First-principles data

CuNaS (P4/nmm), biaxially strained by +3% in the (001) plane, cell otherwise fixed by DFT (LDA) (remark: doubtful: the gap is so narrow that the bands may be inverted) → mean electron mass 0.08 m_e
Sc$_2$YLaO$_6$ (R32), at 8 gigapascals by DFT-PBE → change in volume -4.789 %